Q: What does DFT (r2SCAN) give for LaCo2SiP (100) [I4mm, No. 107] (5.9 Å thick film)?
A: The surface energy is 1.64 J/m^2.

Q: What does HLE16 give for Ga2SnTe (110) [I-42d, No. 122] (8.7 Å thick film)?
A: The electron affinity is 4.49 eV.

Task: estimate the DFT (r2SCAN) result for In2Al5GaP6Sb2 [Cm, No. 8].
Answer: heat of formation -0.43 eV/atom

Task: estimate the LAK result for Fr2Ag4Cu2TeS3 [Cm, No. 8].
Answer: calculated Eg 2.00 eV